First-principles data

MoHf4Ge3 (space group I4/mcm, no. 140) by DFT (r2SCAN) => mean Bader charge (Hf) 1.17 e, mean Bader charge (Mo) 0.01 e, mean Bader charge (Ge) -1.56 e
AgZr3S6 (space group R-3) by DFT (r2SCAN) => absorption of a small sphere in water (400 to 700 nm) 10 μm²/μm³, absorption of a small sphere in water (700 to 1350 nm) 3.2 μm²/μm³